First-principles data

Calculations on Sr4Ga6O12Te in I-43m (on the lattice of Sr4Al6O12Te) with HSE06 yield a computed minimum direct band gap of 3.517 eV.